Within r²SCAN molecular dynamics, one impact of a neutral 25 eV Xe atom on clean Cu(111) (arriving at 90° to the surface plane, directed at a point 0.1 Å from the highest copper atom, line of approach 0.10 Å from top Cu and 1.36 Å from Cu 2.1 Å down from the top, target at 0 K) (remark: one trajectory, not a mean) is found to have a maximum depth d_max of Xe below the topmost host atom (negative above it) of -0.64 Å, a r_min(projectile–Cu) over the trajectory of 1.72 Å and an energy of the most energetic Cu recoil in the target of 14.18 eV.